Crystal & Case & Method & Remark & Result \\
\hline
reaction Co(tmeda)* → Co(CH3N(CH2)CH2CH2N(CH3)CH3)* + H* on Al/Co-terminated CoAl(110) precovered with 5.5 AlCl per nm² & 0.91 nm² cell, tmeda: tetramethylethylenediamine & harmonic transition-state theory on rev-vdW-DF2 & this method missed its lab check on clean surfaces' barriers; an adsorbed state may be short-lived & log10 of the forward rate constant in s⁻¹ (200 °C) 3.6; log10 of the forward rate constant in s⁻¹ (300 °C) 5.0; log10 of the forward rate constant in s⁻¹ (400 °C) 6.1; log10 of the backward rate constant in s⁻¹ (300 °C, per site at unit coverages) 5.3 \\
reaction Al(N(CH3)2)3* → Al(N(CH3)2)2* + N(CH3)2* on Al/Ni-terminated NiAl(110) precovered with 4.3 N(CH3)2 per nm² & 1.64 nm² surface supercell & harmonic transition-state theory on rev-vdW-DF2 & this method missed its lab check on clean surfaces' barriers; the barrier may be far too high, as the path may not begin at the reactant's lowest pose; the saddle has no imaginary mode on a rigid slab; the layer rearranges into a higher form than its reference, and a lower one may exist; the search may have missed a lower arrangement of the layer; may be too fast, as any rise to the separated fragments isn't counted & log10 of the forward rate constant in s⁻¹ (200 °C) -18.0; log10 of the forward rate constant in s⁻¹ (300 °C) -13.5; log10 of the forward rate constant in s⁻¹ (400 °C) -10.4; log10 of the reaction probability per collision from the gas (300 °C, if the layer doesn't block it) -25.4 \\
reaction Rh(C2H4)2(Cp)* → Rh(C2H4)2* + (Cp)* on Rh(111) precovered with 1.3 (Cp) per nm² & 1.57 nm² surface supercell & harmonic transition-state theory on rev-vdW-DF2 & this method missed its lab check on clean surfaces' barriers; the path may rise further; only an estimate, as no saddle converged; may be too fast, as any rise to the separated fragments isn't counted & log10 of the forward rate constant in s⁻¹ (200 °C) 8.5; log10 of the forward rate constant in s⁻¹ (300 °C) 9.4; log10 of the forward rate constant in s⁻¹ (400 °C) 9.9 \\
reaction H2* → 2 H* on Ni/Si-terminated NiSi(010) (axes b < a < c) & - & harmonic transition-state theory on optB88-vdW//rev-vdW-DF2 & the same calculation in rev-vdW-DF2 missed its lab check on barriers & log10 of the forward rate constant in s⁻¹ (200 °C) 9.4; log10 of the forward rate constant in s⁻¹ (300 °C) 10.0; log10 of the forward rate constant in s⁻¹ (400 °C) 10.4; log10 of the backward rate constant in s⁻¹ (300 °C, per site at unit coverages) 3.0; log10 of the reaction probability per collision from the gas (300 °C) -4.6 \\
dissociation of adsorbed TaBr5 into adsorbed TaBr4 and Br on the H-covered, Al-terminated Al3Ta(110) surface (17.2 H nm⁻²) & 1.4 nm² surface supercell & harmonic transition-state theory on rev-vdW-DF2 & this method missed its lab check on clean surfaces' barriers; the surface itself rearranges; the layer rearranges into a higher form than its reference, and a lower one may exist; it may split as it lands; the saddle has no imaginary mode on a rigid slab; the search may have missed a lower arrangement of the layer; may include a further rebuilding of the surface; the saddle is mainly another motion than the bond's breaking; may be too fast, as any rise to the separated fragments isn't counted & log10 of the forward rate constant in s⁻¹ (200 °C) 10.0; log10 of the forward rate constant in s⁻¹ (300 °C) 10.4; log10 of the forward rate constant in s⁻¹ (400 °C) 10.7 \\
decomposition of surface-bound IrH(CO)4 to surface-bound Ir(CO)4 and H on Ir(111) with 7.8 coadsorbed O atoms per nm² & 1.03 nm² surface supercell & harmonic transition-state theory on RPBE//rev-vdW-DF2 & the layer rearranges into a higher form than its reference, and a lower one may exist; an adsorbed state may be short-lived; may be too fast, as any rise to the separated fragments isn't counted; the reactant is unbound in this method, so this means little & log10 of the forward rate constant in s⁻¹ (200 °C) 12.5; log10 of the forward rate constant in s⁻¹ (300 °C) 12.6; log10 of the forward rate constant in s⁻¹ (400 °C) 12.6 \\
reaction SiHCl3* → SiHCl2* + Cl* on Si-terminated PtSi(011) (axes b < a < c) precovered with 6.3 Cl per nm² & 1.58 nm² surface supercell & harmonic transition-state theory on optB88-vdW//rev-vdW-DF2 & the same calculation in rev-vdW-DF2 missed its lab check on clean surfaces' barriers; the barrier may be too high, as the path starts above the reactants' lowest state; the surface itself rearranges & log10 of the forward rate constant in s⁻¹ (200 °C) -13.2; log10 of the forward rate constant in s⁻¹ (300 °C) -8.8; log10 of the forward rate constant in s⁻¹ (400 °C) -5.8; log10 of the reaction probability per collision from the gas (300 °C, if the layer doesn't block it) -21.3 \\
surface reaction SiCl4(a) → SiCl3(a) + Cl(a) on the Si termination of Mo3Si(110) in the presence of 8.9 preadsorbed Si atoms per nm² & 1.35 nm² surface supercell & harmonic transition-state theory on optB88-vdW//rev-vdW-DF2 & the same calculation in rev-vdW-DF2 missed its lab check on clean surfaces' barriers; may be too fast, as any rise to the separated fragments isn't counted & log10 of the forward rate constant in s⁻¹ (200 °C) 0.5; log10 of the forward rate constant in s⁻¹ (300 °C) 2.6; log10 of the forward rate constant in s⁻¹ (400 °C) 4.0; log10 of the reaction probability per collision from the gas (300 °C) -8.1 \\
reaction AlH2(Cp)* → AlH2* + (Cp)* on Al/Cu-terminated θ-CuAl2(101) & - & harmonic transition-state theory on optB88-vdW//rev-vdW-DF2 & the same calculation in rev-vdW-DF2 missed its lab check on barriers; no saddle was found on the path & log10 of the forward rate constant in s⁻¹ (200 °C) 7.1; log10 of the forward rate constant in s⁻¹ (300 °C) 8.2; log10 of the forward rate constant in s⁻¹ (400 °C) 9.0; log10 of the backward rate constant in s⁻¹ (300 °C, per site at unit coverages) 8.9; log10 of the reaction probability per collision from the gas (300 °C) 0.0 \\
the reaction Hf(N(CH3)2)2(Cp)* → Hf(N(CH3)2)(Cp)* + N(CH3)2* on Hf/N-terminated HfN(100) & - & harmonic transition-state theory on optB88-vdW//rev-vdW-DF2 & the same calculation in rev-vdW-DF2 missed its lab check on barriers & log10 of the forward rate constant in s⁻¹ (200 °C) 4.9; log10 of the forward rate constant in s⁻¹ (300 °C) 6.4; log10 of the forward rate constant in s⁻¹ (400 °C) 7.5; log10 of the backward rate constant in s⁻¹ (300 °C, per site at unit coverages) 4.0 \\
reaction Al(CH3CH(CH2)CH3)F2* → Al(CH3CH(CH2)CH3)F* + F* on Al-terminated D023-ZrAl3(110) & - & harmonic transition-state theory on rev-vdW-DF2 & this method missed its lab check on barriers & log10 of the forward rate constant in s⁻¹ (200 °C) 8.1; log10 of the forward rate constant in s⁻¹ (300 °C) 9.0; log10 of the forward rate constant in s⁻¹ (400 °C) 9.6; log10 of the backward rate constant in s⁻¹ (300 °C, per site at unit coverages) 10.9; log10 of the reaction probability per collision from the gas (300 °C) 0.0 \\
bond scission Si3H8* → SiH3SiH2SiH2* + H* on Ru/Si-terminated CsCl-structure RuSi(110) bearing 3.1 coadsorbed PF3 per nm² & 0.97 nm² surface supercell & harmonic transition-state theory on optB88-vdW//rev-vdW-DF2 & the same calculation in rev-vdW-DF2 missed its lab check on clean surfaces' barriers; an adsorbate has partly split; it may split as it lands & log10 of the forward rate constant in s⁻¹ (200 °C) 9.6; log10 of the forward rate constant in s⁻¹ (300 °C) 10.0; log10 of the forward rate constant in s⁻¹ (400 °C) 10.3 \\
elementary step Ru(dmbd)(CO)3* → Ru(CH3C(CH)C(CH2)CH3)(CO)3* + H* on NH-precovered Ru(0001) (7.5 NH/nm²) & 1.59 nm² cell, dmbd: 2,3-dimethylbutadiene & harmonic transition-state theory on optB88-vdW//rev-vdW-DF2 & the same calculation in rev-vdW-DF2 missed its lab check on clean surfaces' barriers; a ligand is bound by another atom than usual; the layer has a lower arrangement that the search missed; may be too fast, as any rise to the separated fragments isn't counted & log10 of the forward rate constant in s⁻¹ (200 °C) 4.6; log10 of the forward rate constant in s⁻¹ (300 °C) 6.2; log10 of the forward rate constant in s⁻¹ (400 °C) 7.4 \\
reaction CoCp(CO)2* → Co(CO)2* + (Cp)* on Si-terminated CoSi2(111) precovered with 2.7 N(CH3)2 per nm² & 1.49 nm² surface supercell & harmonic transition-state theory on RPBE//rev-vdW-DF2 & a lower path may have been missed; the saddle is mainly another motion than the bond's breaking; may be too fast, as any rise to the separated fragments isn't counted; DFT didn't follow the whole path; the reactant is unbound in this method, so this means little & log10 of the forward rate constant in s⁻¹ (200 °C) 4.1; log10 of the forward rate constant in s⁻¹ (300 °C) 5.9; log10 of the forward rate constant in s⁻¹ (400 °C) 7.1 \\
the reaction SiI3* → SiI2* + I* on Si-terminated hexagonal MoSi2(10-11) & - & harmonic transition-state theory on RPBE//rev-vdW-DF2 & the surface itself rearranges; an adsorbate has partly split; further bonds break past the saddle & log10 of the forward rate constant in s⁻¹ (200 °C) 12.1; log10 of the forward rate constant in s⁻¹ (300 °C) 12.2; log10 of the forward rate constant in s⁻¹ (400 °C) 12.3 \\
the reaction CH3C(C)NH* → CH3CNH* + C* on Pt(111) & - & harmonic transition-state theory on optB88-vdW//rev-vdW-DF2 & the same calculation in rev-vdW-DF2 missed its lab check on barriers & log10 of the forward rate constant in s⁻¹ (200 °C) 2.1; log10 of the forward rate constant in s⁻¹ (300 °C) 4.0; log10 of the forward rate constant in s⁻¹ (400 °C) 5.3; log10 of the backward rate constant in s⁻¹ (300 °C, per site at unit coverages) 2.8 \\
reaction AlH(Cp)* → Al(Cp)* + H* on Al-terminated Ni2Al3(10-11) & - & harmonic transition-state theory on RPBE//rev-vdW-DF2 & - & log10 of the forward rate constant in s⁻¹ (200 °C) 13.0; log10 of the forward rate constant in s⁻¹ (300 °C) 13.1; log10 of the forward rate constant in s⁻¹ (400 °C) 13.1; log10 of the backward rate constant in s⁻¹ (300 °C, per site at unit coverages) 6.4 \\
the reaction AlCl* → Al* + Cl* on Al/Ru-terminated RuAl(110) & - & harmonic transition-state theory on RPBE//rev-vdW-DF2 & - & log10 of the forward rate constant in s⁻¹ (200 °C) 2.5; log10 of the forward rate constant in s⁻¹ (300 °C) 4.2; log10 of the forward rate constant in s⁻¹ (400 °C) 5.5; log10 of the backward rate constant in s⁻¹ (300 °C, per site at unit coverages) 11.2; log10 of the reaction probability per collision from the gas (300 °C) 0.0 \\
reaction Ti(CH3)2Cp2* → Ti(CH2)(CH3)Cp2* + H* on Si-terminated C54-TiSi2(111) precovered with 8.8 Cl per nm² & 1.82 nm² surface supercell & harmonic transition-state theory on rev-vdW-DF2 & this method missed its lab check on clean surfaces' barriers; the surface itself rearranges; the layer rearranges into a lower form than its reference; the barrier may be far too high, as the path may not begin at the reactant's lowest pose; counts from the reactant's rearranged layer; the top may be too high, as its layer is in a higher form than the reactant's; may include a further rebuilding of the surface; only an estimate, as no saddle converged; may be too fast, as any rise to the separated fragments isn't counted & log10 of the forward rate constant in s⁻¹ (200 °C) -16.9; log10 of the forward rate constant in s⁻¹ (300 °C) -11.5; log10 of the forward rate constant in s⁻¹ (400 °C) -7.7 \\
formation of Co(PF3)4* and H* from CoH(PF3)4* on the Co/Si-terminated CoSi(100) slab with CH3 preadsorbed at a surface density of 5.1 nm⁻² & 1.56 nm² surface supercell & harmonic transition-state theory on RPBE//rev-vdW-DF2 & it may split as it lands; the barrier may be too high, as the path starts above the reactants' lowest state; may be too fast, as any rise to the separated fragments isn't counted; the reactant is unbound in this method, so this means little & log10 of the forward rate constant in s⁻¹ (200 °C) -6.0; log10 of the forward rate constant in s⁻¹ (300 °C) -2.8; log10 of the forward rate constant in s⁻¹ (400 °C) -0.6 \\
hydrogen transfer from adsorbed SiHI2 to the Si-terminated HfSi(210) surface (b < c < a setting) to form adsorbed SiI2 & - & harmonic transition-state theory on RPBE//rev-vdW-DF2 & an adsorbate has partly split & log10 of the forward rate constant in s⁻¹ (200 °C) 8.7; log10 of the forward rate constant in s⁻¹ (300 °C) 9.6; log10 of the forward rate constant in s⁻¹ (400 °C) 10.2 \\
the reaction Mo(acac)3* → Mo(CH3C(O)CC(CH3)O)(acac)2* + H* on Mo(110) precovered with 24.0 B per nm² & 1.75 nm² cell, acac: acetylacetonate & harmonic transition-state theory on optB88-vdW//rev-vdW-DF2 & the same calculation in rev-vdW-DF2 missed its lab check on clean surfaces' barriers; the search may have missed a lower arrangement of the layer; may be too fast, as any rise to the separated fragments isn't counted & log10 of the forward rate constant in s⁻¹ (200 °C) 5.2; log10 of the forward rate constant in s⁻¹ (300 °C) 6.6; log10 of the forward rate constant in s⁻¹ (400 °C) 7.6; log10 of the reaction probability per collision from the gas (300 °C) 0.0 \\
SiClN(CH3)2(ads) → N(CH3)2(ads) + SiCl(ads) on Mo5Si3(110) with Si termination & - & harmonic transition-state theory on RPBE//rev-vdW-DF2 & - & log10 of the forward rate constant in s⁻¹ (200 °C) 1.4; log10 of the forward rate constant in s⁻¹ (300 °C) 3.2; log10 of the forward rate constant in s⁻¹ (400 °C) 4.4; log10 of the backward rate constant in s⁻¹ (300 °C, per site at unit coverages) 2.7 \\
the reaction WOCl4* + Si* → WOCl3* + SiCl* on Si-terminated tetragonal WSi2(112) precovered with 12.1 O per nm² & 1.24 nm² cell & harmonic transition-state theory on RPBE//rev-vdW-DF2 & the surface itself rearranges; it may split as it lands; the layer rearranges into a higher form than its reference, and a lower one may exist; the barrier may be far too high, as the path may not begin at the reactant's lowest pose; may include a further rebuilding of the surface; a lower path may have been missed & log10 of the forward rate constant in s⁻¹ (200 °C, per site at unit coverages) -46.3; log10 of the forward rate constant in s⁻¹ (300 °C, per site at unit coverages) -36.0; log10 of the forward rate constant in s⁻¹ (400 °C, per site at unit coverages) -28.8 \\
reaction SiH3CH3* → CH3* + SiH3* on Si-terminated NiSi2(111) precovered with 5.2 CH3 per nm² & 1.15 nm² surface supercell & harmonic transition-state theory on RPBE//rev-vdW-DF2 & the reactant is unbound in this method, so this means little & log10 of the forward rate constant in s⁻¹ (200 °C) -13.1; log10 of the forward rate constant in s⁻¹ (300 °C) -8.8; log10 of the forward rate constant in s⁻¹ (400 °C) -5.9 \\
SiH3CH3* scission to SiH2CH3* + H* on Si-terminated IrSi (011) (axis convention b < a < c) precovered by 5.1 F nm⁻² & 1.57 nm² surface supercell & harmonic transition-state theory on rev-vdW-DF2 & this method missed its lab check on clean surfaces' barriers; it may split as it lands & log10 of the forward rate constant in s⁻¹ (200 °C) 11.2; log10 of the forward rate constant in s⁻¹ (300 °C) 11.3; log10 of the forward rate constant in s⁻¹ (400 °C) 11.4 \\
SiH2Cl2* → SiH2Cl* + Cl* step on Si-terminated TaSi2(10-12) at a N(CH3)2 precoverage of 3.9 nm⁻² & 1.53 nm² surface supercell & harmonic transition-state theory on r²SCAN+rVV10//rev-vdW-DF2 & the same calculation in rev-vdW-DF2 missed its lab check on clean surfaces' barriers; an adsorbed state may be short-lived; it may split as it lands; the layer rearranges into a higher form than its reference, and a lower one may exist; further bonds break past the saddle & log10 of the forward rate constant in s⁻¹ (200 °C) 1.7; log10 of the forward rate constant in s⁻¹ (300 °C) 3.3; log10 of the forward rate constant in s⁻¹ (400 °C) 4.5 \\
surface reaction NbBr5(a) → NbBr4(a) + Br(a) on the Si termination of NbSi2(10-12) in the presence of 13.7 preadsorbed Si atoms per nm² & 1.53 nm² surface supercell & harmonic transition-state theory on r²SCAN+rVV10//rev-vdW-DF2 & the same calculation in rev-vdW-DF2 missed its lab check on clean surfaces' barriers; the surface itself rearranges; the layer has a lower arrangement that the search missed; the barrier may be too high, as the path starts above the reactants' lowest state; may be too fast, as any rise to the separated fragments isn't counted & log10 of the forward rate constant in s⁻¹ (200 °C) 6.0; log10 of the forward rate constant in s⁻¹ (300 °C) 7.3; log10 of the forward rate constant in s⁻¹ (400 °C) 8.1 \\
reaction CuI* + Al* → AlI* + Cu* on Cu(111) & - & harmonic transition-state theory on optB88-vdW//rev-vdW-DF2 & the same calculation in rev-vdW-DF2 missed its lab check on barriers; the saddle is only one stage's, and another may be higher; a lower minimum lies just before the saddle; DFT didn't follow the whole path & log10 of the forward rate constant in s⁻¹ (200 °C, per site at unit coverages) 13.0; log10 of the forward rate constant in s⁻¹ (300 °C, per site at unit coverages) 13.1; log10 of the forward rate constant in s⁻¹ (400 °C, per site at unit coverages) 13.1 \\
reaction H2* → 2 H* on Al/Rh-terminated RhAl(110) precovered with 4.9 I per nm² & 1.01 nm² surface supercell & harmonic transition-state theory on optB88-vdW//rev-vdW-DF2 & the same calculation in rev-vdW-DF2 missed its lab check on clean surfaces' barriers & log10 of the forward rate constant in s⁻¹ (200 °C) 12.9; log10 of the forward rate constant in s⁻¹ (300 °C) 12.9; log10 of the forward rate constant in s⁻¹ (400 °C) 13.0; log10 of the backward rate constant in s⁻¹ (300 °C, per site at unit coverages) 9.1; log10 of the reaction probability per collision from the gas (300 °C, if the layer doesn't block it) -1.5 \\